{"formula": "amorphous Ga-Zn-O with Ga:Zn = 1:2", "case": "Ga atom (bonded to 5 O; 2.47 Å from the defect) at interstitial H (charge +1; as a hydroxyl; nearest metals Ga at 2.5 Å, Zn at 2.6 Å, Zn at 2.7 Å, Ga at 2.8 Å and Zn at 3.0 Å)", "xc": "LAK on r²SCAN geometries", "remark": "such values missed their lab check; a learned potential made the glass; includes a lasting rearrangement of the glass; the sign means little, as η is near 1", "quadrupole coupling C_Q of ⁷¹Ga [MHz]": -10.6}
{"formula": "amorphous In-Ga-Zn oxide (In:Ga:Zn = 1:3:2)", "case": "Ga atom (bonded to 4 O; 3.13 Å from the defect) at an O vacancy holding two H (charge +2; as one H on metal and a hydroxyl; the missing O was bonded to 1 Ga and 3 Zn; nearest metals Zn at 1.8 Å, Zn at 1.9 Å, Ga at 2.2 Å, Zn at 2.9 Å and Ga at 3.3 Å)", "xc": "r2SCAN", "remark": "such values missed their lab check; a learned potential made the glass", "quadrupole coupling C_Q of ⁷¹Ga [MHz]": -19.9, "field-gradient asymmetry η": 0.85}
{"formula": "amorphous In-Ga-O with In:Ga = 1:1", "case": "Ga atom (bonded to 4 O; 3.07 Å from the defect) at an O vacancy (charge +2; the missing O was bonded to 2 In and 1 Ga; nearest metals In at 1.9 Å, In at 2.3 Å, Ga at 2.6 Å, Ga at 3.1 Å and In at 3.2 Å)", "xc": "LAK on r²SCAN geometries", "remark": "such values missed their lab check; a learned potential made the glass", "quadrupole coupling C_Q of ⁷¹Ga [MHz]": -16.6}
{"formula": "amorphous In-Ga-Zn oxide (In:Ga:Zn = 1:3:6)", "case": "Ga atom (bonded to 4 O; 2.56 Å from the defect) at interstitial H (charge +1; as a hydroxyl; nearest metals Zn at 2.3 Å, Ga at 2.5 Å, Ga at 2.6 Å, Zn at 2.7 Å and Ga at 3.1 Å)", "xc": "LAK on r²SCAN geometries", "remark": "such values missed their lab check; a learned potential made the glass", "quadrupole coupling C_Q of ⁷¹Ga [MHz]": -9.4}
{"formula": "Ga2O3 with an amorphous structure", "case": "Ga atom (bonded to 4 O; 3.37 Å from the defect) at interstitial H (charge +1; as a hydroxyl; nearest metals Ga at 2.4 Å, Ga at 2.4 Å, Ga at 2.6 Å, Ga at 2.7 Å and Ga at 3.4 Å)", "xc": "LAK on r²SCAN geometries", "remark": "such values missed their lab check; a learned potential made the glass", "quadrupole coupling C_Q of ⁷¹Ga [MHz]": 20.9}
{"formula": "amorphous Ga-Zn-O with Ga:Zn = 2:1", "case": "Ga atom (bonded to 4 O; 3.37 Å from the defect) at interstitial H (charge -1; as H on metal; nearest metals Zn at 1.7 Å, Ga at 1.7 Å, Ga at 2.8 Å, Ga at 3.0 Å and Ga at 3.4 Å)", "xc": "r2SCAN", "remark": "such values missed their lab check; a learned potential made the glass; usually not the lowest form at this charge", "quadrupole coupling C_Q of ⁷¹Ga [MHz]": 7.3, "field-gradient asymmetry η": 0.68}
{"formula": "amorphous InGaZnO_x (In/Ga/Zn molar ratio 3/2/1)", "case": "Ga atom (bonded to 4 O at 1.80 to 1.90 Å), defect-free, melt-quenched sample 7", "xc": "LAK on r²SCAN geometries", "remark": "such values missed their lab check; a learned potential made the glass", "quadrupole coupling C_Q of ⁷¹Ga [MHz]": 18.7}
{"formula": "amorphous InGaZnO_x (In/Ga/Zn molar ratio 1/2/1)", "case": "Ga atom (bonded to 5 O; 3.56 Å from the defect) at interstitial H (charge +1; as a hydroxyl; nearest metals Ga at 2.3 Å, In at 2.6 Å, Ga at 2.8 Å, Ga at 2.8 Å and Ga at 2.9 Å)", "xc": "HSE06 on r²SCAN geometries", "remark": "such values missed their lab check; a learned potential made the glass; the sign means little, as η is near 1", "quadrupole coupling C_Q of ⁷¹Ga [MHz]": 8.3}
{"formula": "amorphous In-Ga-O with In:Ga = 1:5", "case": "Ga atom (bonded to 4 O at 1.80 to 1.93 Å), defect-free, melt-quenched sample 4", "xc": "r²SCAN with semicore states", "remark": "such values missed their lab check; a learned potential made the glass", "quadrupole coupling C_Q of ⁷¹Ga [MHz]": 36.7}
{"formula": "amorphous In-Ga-Zn oxide (In:Ga:Zn = 1:4:1)", "case": "Ga atom (bonded to 4 O; 3.92 Å from the defect) at interstitial H (charge -1; as a hydroxyl; nearest metals Zn at 2.7 Å, In at 2.7 Å, In at 3.1 Å, Zn at 3.2 Å and Ga at 3.3 Å)", "xc": "HSE06 on r²SCAN geometries", "remark": "such values missed their lab check; a learned potential made the glass; metals trap two of the electrons, and in HSE06 such forms are almost never as stable as charge +1", "quadrupole coupling C_Q of ⁷¹Ga [MHz]": 13.4}
{"formula": "amorphous In-Ga-O with In:Ga = 1:2", "case": "Ga atom (bonded to 4 O; 3.23 Å from the defect) at interstitial H (charge -1; as a hydroxyl; nearest metals Ga at 2.4 Å, Ga at 2.5 Å, Ga at 2.8 Å, In at 2.9 Å and In at 3.2 Å)", "xc": "HSE06 on r²SCAN geometries", "remark": "such values missed their lab check; a learned potential made the glass; metals trap two of the electrons, and in HSE06 such forms are almost never as stable as charge +1; includes a lasting rearrangement of the glass", "quadrupole coupling C_Q of ⁷¹Ga [MHz]": -14.4}
{"formula": "amorphous InGaZnO_x (In/Ga/Zn molar ratio 2/3/1)", "case": "Ga atom (bonded to 4 O at 1.83 to 1.93 Å), defect-free, melt-quenched sample 3", "xc": "r²SCAN with semicore states", "remark": "such values missed their lab check; a learned potential made the glass; the sign means little, as η is near 1", "quadrupole coupling C_Q of ⁷¹Ga [MHz]": -18.8}
{"formula": "amorphous In-Ga oxide (In:Ga = 2:1)", "case": "Ga atom (bonded to 4 O; 2.15 Å from the defect) at an O vacancy (charge +2; the missing O was bonded to 3 Ga; nearest metals Ga at 2.2 Å, Ga at 2.5 Å, Ga at 2.6 Å, Ga at 2.8 Å and Ga at 3.1 Å)", "xc": "r2SCAN", "remark": "such values missed their lab check; a learned potential made the glass; the structure isn't a minimum in HSE06", "quadrupole coupling C_Q of ⁷¹Ga [MHz]": -15.1, "field-gradient asymmetry η": 0.57}
{"formula": "amorphous In-Ga oxide (In:Ga = 3:1)", "case": "Ga atom (bonded to 5 O at 1.85 to 2.04 Å), defect-free, quenched sample 5", "xc": "LAK on r²SCAN geometries", "remark": "such values missed their lab check; a learned potential made the glass", "quadrupole coupling C_Q of ⁷¹Ga [MHz]": -14.9}
{"formula": "amorphous Ga-Zn oxide (Ga:Zn = 5:1)", "case": "Ga atom (bonded to 4 O; to 5 O without the defect; 3.77 Å from the defect) at an O vacancy (charge 0; the missing O was bonded to 3 Ga; nearest metals Ga at 1.5 Å, Ga at 1.8 Å, Ga at 2.4 Å, Zn at 3.2 Å and Ga at 3.5 Å)", "xc": "LAK on r²SCAN geometries", "remark": "such values missed their lab check; a learned potential made the glass", "quadrupole coupling C_Q of ⁷¹Ga [MHz]": 23.3}
{"formula": "amorphous In-Ga-Zn oxide (In:Ga:Zn = 1:1:4)", "case": "Ga atom (bonded to 4 O; 3.67 Å from the defect) at an O vacancy holding two H (charge 0; as two H on metals; the missing O was bonded to 2 In and 2 Zn; nearest metals In at 2.0 Å, Zn at 2.1 Å, Zn at 2.2 Å, In at 2.9 Å and Ga at 3.1 Å)", "xc": "LAK on r²SCAN geometries", "remark": "such values missed their lab check; a learned potential made the glass", "quadrupole coupling C_Q of ⁷¹Ga [MHz]": -25.5}